Simulation summary

Calculations on Ni2 Pt3 Ru4 (#12) with r2SCAN yield an electron occupation of the 3d subshell per nickel atom of 8.8, a DOS-weighted average of E − E_F over occupied Ni 3d states of -1.91 eV, an electron occupation of the 4d subshell per ruthenium atom of 7.2, a DOS-weighted average of E − E_F over occupied Ru 4d states of -3.23 eV, an electron occupation of the 5d subshell per platinum atom of 8.9 and a DOS-weighted average of E − E_F over occupied Pt 5d states of -4.00 eV.

Calculations on Ba1 O3 Sn2 (#12) with r²SCAN+rVV10 yield a V_zz(Ba) of 7.48 ×10²¹ V/m², a barium electric field gradient (EFG) asymmetry parameter of 0.22, a magnitude of the Ba quadrupole coupling constant of 42.7 MHz and a highest nuclear quadrupole resonance frequency of barium of 21.5 MHz.

Calculations on MgAlCrO4 spinel (#74) with r²SCAN+U yield a G-modulus of 93.6 GPa, an elastic modulus of 242 GPa, a Poisson ratio (ν) of 0.29, a density of 4.00 g/cc, a bulk modulus of 193 GPa and a universal elastic anisotropy index of 0.75.

Calculations on Ga2 Si1 Te1 (#122) with r²SCAN+rVV10 yield a DOS effective mass m_d* of the conduction band of 0.90 m_0, a N_C (300 K) of 2.1e+19 cm^-3, a spacing of the two lowest CBs of 0.00 eV, a hole effective mass of 0.32 m_0, a valence-band density-of-states effective mass of 0.83 m_0 and an effective DOS N_v (T = 300 K) of 1.9e+19 cm^-3.

Calculations on Ga2 Mg3 Ni4 (#12) with r2SCAN yield an average Bader volume of Mg of 6.4 Å³, an average Bader volume of Ni of 19.7 Å³ and an average Bader volume of Ga of 18.6 Å³.

Calculations on Ba1 In1 N1 Sr2 (#123) with r²SCAN+rVV10 yield a V_zz(N) of 0.60 ×10²¹ V/m², a nitrogen electric field gradient (EFG) asymmetry parameter of 0.03, a magnitude of the N quadrupole coupling constant of 0.294 MHz and a highest nuclear quadrupole resonance frequency of nitrogen of 0.223 MHz.

With r2SCAN, we obtain for Hf1 Nb1 (#11) a spectral reflectance R(λ) at 450 nm of 47 %, a spectral reflectance R(λ) at 550 nm of 52 %, a spectral reflectance R(λ) at 633 nm of 63 % and a spectral reflectance R(λ) at 650 nm of 65 %.

With r2SCAN, we obtain for CoTe2 (Pa-3) a net magnetic moment μ of 0.32 Bohr magnetons per atom.

With r²SCAN+rVV10, we obtain for Hf1 K3 Sc2 Te6 (#12) a shortest Hf–Te bond length of 2.92 Å, a shortest Sc–Te bond length of 2.95 Å and a shortest K–Te bond length of 3.43 Å.

With r²SCAN+U, we obtain for Ca1 Co1 F6 Ni1 (#102) a formation energy per atom of -2.93 eV atom⁻¹.

With r2SCAN, we obtain for Ba2 In1 Mg1 (#44) a ρ × λ (worst axis) of 64.6 ×10⁻¹⁶ Ω m² and a transport spin polarization of -1 %.

Calculations on As2 Br1 O10 Y5 (#12) with r²SCAN shifted to the HSE06 gap yield a direct optical absorption onset E_onset at 1 μm⁻¹ of 4.26 eV, a calculated absorption threshold measured from the band-gap energy of 0.14 eV, a direct optical absorption onset E_onset at 10 μm⁻¹ of 4.35 eV, an α_direct at λ = 589 nm of 0.00 per μm and a limiting efficiency of a 0.5-micrometre-thick solar cell based on the direct absorption spectrum of 0.0 %.

With r2SCAN, we obtain for Ga4 Ir1 Y1 (#63) a spectral reflectance R(λ) at 450 nm of 55 %, a spectral reflectance R(λ) at 550 nm of 58 %, a spectral reflectance R(λ) at 633 nm of 58 % and a spectral reflectance R(λ) at 650 nm of 58 %.

With r²SCAN+U, we obtain for Cr1 F1 O1 (#14) a calculated smallest direct gap of 2.49 eV.

With r2SCAN, we obtain for Ag1 B1 Rh2 (#160) a 4d-projected local density of states at the Fermi level per eV per rhodium atom of 0.79, a 4d-projected local density of states at the Fermi level per eV per silver atom of 0.059 and a 2p-projected local density of states at the Fermi level per eV per boron atom of 0.089.

Calculations on Ag1 Al2 Sc1 (#123) with r2SCAN yield a V_zz(Sc) of 0.05 ×10²¹ V/m², a scandium electric field gradient (EFG) asymmetry parameter of 0.00, a magnitude of the Sc quadrupole coupling constant of 0.281 MHz, a highest nuclear quadrupole resonance frequency of scandium of 0.060 MHz, a V_zz(Ag) of 0.41 ×10²¹ V/m² and a silver electric field gradient (EFG) asymmetry parameter of 0.00.

Calculations on Ca1 Co1 F5 (#8) with r²SCAN+U yield an E above hull of 55 meV per atom and a density of 3.46 g/cc.

With r2SCAN, we obtain for Li1 Nb1 O24 P6 Ti3 (#146) a mean Bader charge on lithium atoms of 0.94 e, a mean Bader charge on titanium atoms of 2.48 e, a mean Bader charge on niobium atoms of 3.02 e, a mean Bader charge on phosphorus atoms of 3.92 e and a mean Bader charge on oxygen atoms of -1.45 e.

With r2SCAN, we obtain for ZnV2O6 (zinc metavanadate) (#38) a formation energy per atom of -2.25 eV atom⁻¹.

Calculations on F5 O1 V2 (#1) with r²SCAN+U yield a spin splitting between the valence band edges of 2.74 eV and an opposite-spin conduction band edge above the CBM of 1.03 eV.

With r2SCAN, we obtain for Y5Ga4 (C2/m) an elastic constant C44 of 64.6 GPa, an elastic constant C55 of 40.4 GPa, an elastic constant C66 of 53.5 GPa, an elastic constant C15 of -11.7 GPa, an elastic constant C25 of 7.7 GPa and an elastic constant C35 of -18.9 GPa.

With r2SCAN, we obtain for Al5 Co6 W1 (#65) a density of states at the Fermi energy of 0.34 per eV per atom.

Calculations on In1 Si1 Y1 (#63) with r2SCAN yield a cell volume per atom of 22.8 Å^3/atom.

Calculations on Cd1 Mg3 O4 (#47) with r2SCAN yield an energy separation ΔE to the next valence band of 0.86 eV.